Relaxed structures from a DFT study of Na on C's site in SiC (P63mc); 4H polytype, hexagonal (h) C site, Na relaxed off the site, like an interstitial beside a vacancy

They can include metastable forms, forms that only their symmetry keeps from distorting, and reference structures, such as a clean host or a free molecule. Many lattices were held, and may come from another functional.

A supercell with the defect (35 C, 1 Na and 36 Si atoms, charge +2, net moment 1 μB), relaxed in r2SCAN:
72
Lattice="9.228 0 0 4.614 7.9917 0 0 0 10.0714" pbc="T T T"
Si 6.157 5.33 0.012
Si 9.301 1.818 1.663
C 1.625 2.713 1.839
C 3.081 0 1.89
C 6.162 0.005 1.898
C 4.605 2.67 1.884
C 7.67 2.685 1.855
C 3.077 5.316 1.884
C 6.155 5.329 1.898
C 9.231 5.331 1.89
C 4.623 7.963 1.855
Si 3.08 1.769 2.511
Si 6.119 1.796 2.476
Si 4.615 4.44 2.513
Si 7.696 4.446 2.501
Si 10.763 4.446 2.511
Si 6.161 7.105 2.501
Si 9.233 7.106 2.518
Si 12.305 7.064 2.476
Na 8.374 1.286 3.688
C 3.046 1.762 4.404
C 6.173 1.796 4.418
C 4.607 4.435 4.409
C 10.74 4.42 4.402
C 7.7 4.475 4.41
C 6.187 7.095 4.408
C 9.247 7.114 4.409
C 12.332 7.111 4.419
Si 3.103 0 5.047
Si 4.578 2.669 5.044
Si 3.063 5.293 5.044
Si 6.134 5.318 5.048
Si 9.243 5.351 5.047
Si 10.737 2.646 5.072
Si 10.763 7.99 5.061
Si 7.471 2.874 5.238
Si 4.687 7.699 5.237
C 6.151 -0.001 6.926
C 4.606 2.658 6.919
C 10.751 2.654 6.938
C 6.148 5.325 6.926
C 9.228 5.335 6.92
C 12.295 5.323 6.918
C 7.696 7.986 6.92
C 7.676 2.678 7.009
C 4.62 7.972 7.009
Si 3.075 3.55 7.542
Si 1.566 0.884 7.57
Si 4.612 0.884 7.564
Si 7.669 0.875 7.573
Si 6.106 3.569 7.596
Si 9.24 3.577 7.57
Si 4.606 6.167 7.596
Si 7.693 6.216 7.564
Si 10.763 6.215 7.564
C 1.566 0.881 9.434
C 7.679 0.881 9.436
C 3.102 3.566 9.415
C 9.238 3.579 9.434
C 4.619 0.889 9.452
C 6.134 3.564 9.455
C 4.615 6.193 9.455
C 7.689 6.215 9.451
C 10.77 6.219 9.452
Si 1.576 2.685 9.994
Si 7.682 2.677 10.012
Si 4.621 7.977 10.012
Si 6.152 -0.001 10.069
Si 4.609 2.663 10.066
Si 3.073 5.323 10.066
Si 9.23 5.339 10.07
Si 7.702 7.987 10.07

A supercell with the defect (127 C, 1 Na and 128 Si atoms, charge +2, net moment 1 μB), relaxed in r2SCAN:
256
Lattice="12.304 0 0 6.152 10.6556 0 0 0 20.1428" pbc="T T T"
Si 12.374 1.817 1.633
C 1.622 2.713 1.825
C 10.742 2.686 1.844
C 6.159 10.624 1.844
C 3.076 0 1.882
C 6.156 0.002 1.887
C 9.238 0.006 1.893
C 4.618 2.663 1.884
C 7.679 2.675 1.878
C 3.077 5.331 1.883
C 6.15 5.326 1.884
C 9.228 5.329 1.884
C 12.304 5.329 1.882
C 4.617 7.976 1.878
C 7.69 7.991 1.884
C 10.768 7.993 1.886
C 13.845 7.995 1.887
Si 3.086 1.773 2.505
Si 6.147 1.777 2.509
Si 9.195 1.798 2.473
Si 4.611 4.439 2.511
Si 7.687 4.449 2.51
Si 10.768 4.449 2.497
Si 13.844 4.451 2.505
Si 6.158 7.096 2.51
Si 9.232 7.107 2.506
Si 12.307 7.109 2.513
Si 15.378 7.1 2.509
Si 16.92 9.727 2.473
Si 7.698 9.765 2.497
Si 10.772 9.768 2.514
Si 13.843 9.769 2.516
Na 11.481 1.298 3.684
C 3.042 1.763 4.406
C 6.147 1.777 4.41
C 9.259 1.797 4.423
C 4.604 4.435 4.41
C 7.686 4.446 4.411
C 13.813 4.42 4.406
C 10.762 4.481 4.414
C 6.155 7.098 4.411
C 9.236 7.109 4.408
C 12.31 7.113 4.412
C 15.377 7.1 4.41
C 7.722 9.745 4.413
C 10.776 9.77 4.412
C 13.859 9.778 4.415
C 16.951 9.783 4.423
Si 6.157 0.001 5.043
Si 4.595 2.667 5.043
Si 3.068 5.312 5.043
Si 6.138 5.32 5.042
Si 9.199 5.36 5.047
Si 7.702 7.95 5.047
Si 10.774 7.997 5.042
Si 13.845 7.996 5.043
Si 13.813 2.649 5.085
Si 7.66 2.682 5.053
Si 12.312 5.35 5.05
Si 4.613 7.956 5.052
Si 9.25 10.653 5.05
Si 15.375 10.653 5.069
Si 10.552 2.879 5.246
Si 6.228 10.355 5.248
C 6.152 0 6.926
C 9.229 0.001 6.938
C 4.601 2.659 6.925
C 7.682 2.665 6.935
C 6.144 5.323 6.927
C 9.22 5.329 6.932
C 12.299 5.329 6.931
C 15.369 5.32 6.925
C 4.611 7.985 6.934
C 7.687 7.985 6.932
C 10.764 7.991 6.926
C 13.841 7.993 6.926
C 9.226 10.652 6.931
C 10.75 2.68 7.021
C 13.824 2.655 6.955
C 6.157 10.635 7.02
Si 1.558 0.887 7.603
Si 4.614 0.884 7.567
Si 7.679 0.886 7.573
Si 10.747 0.878 7.603
Si 3.07 3.549 7.571
Si 6.134 3.549 7.568
Si 9.182 3.575 7.618
Si 12.312 3.57 7.603
Si 4.603 6.202 7.568
Si 7.679 6.209 7.573
Si 10.762 6.22 7.57
Si 13.838 6.218 7.567
Si 6.148 8.828 7.618
Si 9.229 8.874 7.57
Si 12.302 8.879 7.564
Si 15.373 8.872 7.573
C 1.537 0.885 9.473
C 4.61 0.884 9.452
C 7.686 0.886 9.456
C 10.762 0.886 9.471
C 3.07 3.549 9.456
C 6.143 3.548 9.453
C 9.214 3.555 9.481
C 12.301 3.553 9.473
C 4.606 6.21 9.453
C 7.683 6.212 9.456
C 10.76 6.213 9.455
C 13.837 6.214 9.452
C 6.148 8.866 9.481
C 9.222 8.875 9.455
C 12.3 8.877 9.45
C 15.377 8.877 9.456
Si 1.538 2.664 10.094
Si 4.609 2.66 10.083
Si 7.676 2.66 10.092
Si 10.762 2.666 10.096
Si 6.145 5.324 10.083
Si 9.223 5.334 10.094
Si 12.301 5.333 10.089
Si 15.374 5.325 10.083
Si 7.693 7.984 10.094
Si 10.764 7.991 10.082
Si 13.837 7.99 10.081
Si 16.908 7.982 10.092
Si 6.151 10.651 10.096
Si 9.23 10.651 10.089
Si 12.3 10.652 10.081
Si 15.373 10.651 10.09
C 6.151 -0.001 11.96
C 1.537 2.664 11.969
C 4.612 2.663 11.962
C 7.686 2.663 11.967
C 10.764 2.664 11.969
C 6.15 5.327 11.962
C 9.226 5.33 11.969
C 12.302 5.33 11.966
C 15.378 5.327 11.962
C 7.691 7.989 11.969
C 10.765 7.992 11.961
C 13.84 7.992 11.96
C 16.915 7.989 11.967
C 6.151 10.654 11.969
C 9.229 10.653 11.966
C 15.377 10.654 11.966
Si 3.077 1.776 12.595
Si 6.15 1.774 12.594
Si 9.225 1.776 12.596
Si 12.304 1.777 12.597
Si 4.613 4.44 12.593
Si 7.688 4.441 12.596
Si 10.766 4.443 12.596
Si 13.842 4.442 12.595
Si 6.151 7.102 12.596
Si 9.231 7.106 12.598
Si 12.304 7.107 12.594
Si 15.377 7.104 12.594
Si 7.692 9.767 12.596
Si 10.768 9.767 12.594
Si 13.84 9.767 12.594
Si 16.916 9.766 12.596
C 3.08 1.777 14.481
C 6.155 1.776 14.481
C 9.229 1.778 14.483
C 12.307 1.779 14.483
C 4.616 4.442 14.482
C 7.692 4.442 14.484
C 10.768 4.444 14.483
C 13.844 4.444 14.481
C 6.154 7.106 14.484
C 9.233 7.108 14.484
C 12.307 7.11 14.481
C 15.38 7.108 14.481
C 7.694 9.769 14.483
C 10.771 9.769 14.481
C 13.843 9.769 14.481
C 16.919 9.769 14.483
Si 0.002 0 15.098
Si 3.082 -0.001 15.098
Si 6.154 0.001 15.104
Si 9.226 0 15.099
Si 1.542 2.667 15.096
Si 4.618 2.664 15.099
Si 7.689 2.664 15.101
Si 10.767 2.667 15.098
Si 3.078 5.332 15.099
Si 6.153 5.329 15.104
Si 9.229 5.332 15.102
Si 12.306 5.335 15.098
Si 4.613 7.992 15.101
Si 7.694 7.992 15.102
Si 10.769 7.994 15.105
Si 13.843 7.994 15.104
C 6.155 0.001 16.993
C 9.226 -0.001 16.983
C 1.545 2.669 16.982
C 4.622 2.663 16.983
C 7.689 2.664 16.987
C 10.766 2.668 16.984
C 6.154 5.329 16.992
C 9.23 5.333 16.987
C 12.306 5.338 16.981
C 15.383 5.335 16.983
C 4.613 7.992 16.987
C 7.695 7.991 16.987
C 10.769 7.994 16.993
C 13.844 7.995 16.993
C 6.155 10.654 16.984
C 9.237 10.653 16.981
Si 1.549 0.885 17.59
Si 4.618 0.888 17.614
Si 7.691 0.888 17.614
Si 10.762 0.886 17.592
Si 3.091 3.561 17.593
Si 6.153 3.553 17.614
Si 9.221 3.558 17.6
Si 12.307 3.563 17.589
Si 4.615 6.217 17.614
Si 7.691 6.216 17.616
Si 10.767 6.219 17.614
Si 13.844 6.219 17.614
Si 6.154 8.871 17.599
Si 9.231 8.879 17.614
Si 12.306 8.881 17.62
Si 15.38 8.881 17.614
C 1.563 0.881 19.479
C 4.619 0.888 19.514
C 7.69 0.889 19.516
C 10.752 0.88 19.484
C 3.109 3.57 19.479
C 6.153 3.553 19.512
C 9.212 3.562 19.491
C 12.31 3.577 19.479
C 4.616 6.216 19.512
C 7.69 6.215 19.515
C 10.765 6.218 19.513
C 13.845 6.219 19.514
C 6.153 8.861 19.49
C 9.229 8.877 19.513
C 12.305 8.88 19.518
C 15.381 8.879 19.516
Si 1.578 2.688 20.038
Si 6.154 0 20.134
Si 9.227 -0.001 20.121
Si 4.622 2.665 20.128
Si 7.686 2.668 20.119
Si 10.754 2.678 20.055
Si 3.081 5.334 20.128
Si 6.153 5.328 20.13
Si 9.228 5.332 20.127
Si 12.306 5.339 20.123
Si 4.616 7.987 20.119
Si 7.694 7.989 20.127
Si 10.768 7.993 20.133
Si 13.843 7.994 20.134
Si 6.158 10.638 20.055
Si 9.239 10.651 20.123

A supercell with the defect (35 C, 1 Na and 36 Si atoms, charge +2, net moment 1 μB), relaxed in HSE06 with r2SCAN's correction to the forces for the k-mesh:
72
Lattice="9.2062 0 0 4.6031 7.9728 0 0 0 10.0483" pbc="T T T"
Si 6.137 5.316 0.012
Si 9.278 1.815 1.653
C 1.619 2.707 1.831
C 7.649 2.679 1.848
C 4.609 7.944 1.848
C 3.072 0 1.886
C 6.145 0.005 1.894
C 4.593 2.663 1.881
C 3.068 5.304 1.881
C 6.138 5.316 1.894
C 9.207 5.319 1.886
Si 3.073 1.767 2.505
Si 6.109 1.793 2.472
Si 4.605 4.432 2.506
Si 7.679 4.438 2.493
Si 10.738 4.437 2.504
Si 6.146 7.091 2.493
Si 9.212 7.092 2.512
Si 12.278 7.054 2.472
Na 8.395 1.309 3.69
C 3.041 1.765 4.394
C 6.166 1.797 4.407
C 4.601 4.432 4.398
C 10.718 4.415 4.392
C 7.687 4.469 4.398
C 6.175 7.086 4.396
C 9.229 7.104 4.398
C 12.307 7.104 4.408
Si 3.097 0.005 5.035
Si 6.136 0.003 5.048
Si 4.567 2.666 5.03
Si 3.055 5.284 5.03
Si 6.121 5.309 5.033
Si 9.222 5.342 5.035
Si 10.71 2.643 5.062
Si 7.446 2.874 5.23
Si 4.674 7.673 5.229
C 6.135 0 6.909
C 10.725 2.649 6.923
C 4.595 2.651 6.9
C 6.132 5.313 6.907
C 9.204 5.323 6.903
C 12.265 5.312 6.9
C 7.676 7.968 6.903
C 7.656 2.672 6.996
C 4.607 7.953 6.995
Si 4.597 0.88 7.546
Si 3.064 3.541 7.523
Si 7.67 6.2 7.546
Si 10.733 6.199 7.546
Si 1.559 0.88 7.554
Si 7.645 0.871 7.557
Si 6.086 3.559 7.579
Si 9.214 3.567 7.554
Si 4.591 6.149 7.579
C 1.553 0.876 9.415
C 4.6 0.882 9.43
C 7.653 0.875 9.416
C 3.089 3.554 9.391
C 6.109 3.552 9.433
C 9.208 3.564 9.415
C 4.596 6.171 9.432
C 7.662 6.195 9.429
C 10.736 6.199 9.43
Si 1.571 2.679 9.968
Si 4.593 2.655 10.044
Si 7.654 2.672 9.986
Si 9.203 5.325 10.047
Si 12.267 5.309 10.044
Si 4.605 7.952 9.986
Si 7.678 7.966 10.047
Si 10.735 7.971 10.047

A supercell with the defect (35 C, 1 Na and 36 Si atoms, charge +2, net moment 1 μB), relaxed in PBEsol with r2SCAN's correction to the forces for the k-mesh:
72
Lattice="9.2371 0 0 4.6185 7.9995 0 0 0 10.0796" pbc="T T T"
Si 6.158 5.334 0.013
Si 9.233 5.343 0
Si 7.703 7.992 0
Si 10.77 7.997 0
Si 9.31 1.821 1.655
C 1.627 2.717 1.835
C 3.083 -0.001 1.892
C 6.165 0.004 1.9
C 4.609 2.672 1.886
C 7.676 2.687 1.854
C 3.079 5.323 1.885
C 6.159 5.334 1.899
C 9.238 5.337 1.892
C 4.625 7.97 1.854
Si 3.085 1.773 2.512
Si 6.131 1.798 2.481
Si 4.621 4.447 2.512
Si 7.704 4.452 2.5
Si 10.774 4.454 2.511
Si 6.167 7.114 2.5
Si 9.243 7.115 2.52
Si 12.319 7.079 2.481
Na 8.446 1.329 3.72
C 3.052 1.771 4.407
C 6.185 1.802 4.418
C 4.616 4.447 4.409
C 10.754 4.43 4.404
C 7.714 4.489 4.409
C 6.201 7.109 4.407
C 9.261 7.129 4.412
C 12.347 7.127 4.42
Si 4.583 2.675 5.043
Si 3.065 5.303 5.043
Si 6.141 5.327 5.048
Si 9.254 5.361 5.05
Si 3.108 0.005 5.05
Si 6.158 0.004 5.063
Si 10.75 2.654 5.075
Si 7.46 2.89 5.25
Si 4.69 7.688 5.248
C 6.155 0 6.931
C 4.609 2.659 6.92
C 10.759 2.657 6.944
C 6.153 5.331 6.928
C 9.234 5.34 6.925
C 12.304 5.33 6.92
C 7.701 7.994 6.925
C 7.681 2.681 7.024
C 4.622 7.979 7.023
Si 3.074 3.552 7.543
Si 1.563 0.883 7.577
Si 4.612 0.883 7.57
Si 7.67 0.873 7.582
Si 6.104 3.571 7.602
Si 9.244 3.579 7.578
Si 4.605 6.167 7.601
Si 7.695 6.22 7.57
Si 10.768 6.219 7.569
C 1.556 0.879 9.447
C 7.679 0.878 9.449
C 3.101 3.567 9.418
C 9.238 3.574 9.447
C 4.614 0.885 9.46
C 6.126 3.565 9.463
C 4.611 6.189 9.462
C 7.687 6.215 9.458
C 10.771 6.22 9.46
Si 1.579 2.69 9.997
Si 7.677 2.682 10.017
Si 4.62 7.975 10.017
Si 4.608 2.663 10.076
Si 12.306 5.327 10.076
